{"formula": "Hf2AlC MAX phase(10-11) slab", "sg": "P63/mmc", "xc": "PBEsol", "surface energy γ [J m⁻²]": 2.3}
{"formula": "MgAlON", "sg": "Pca21", "xc": "r2SCAN", "net spin moment [μB/atom]": 0.0}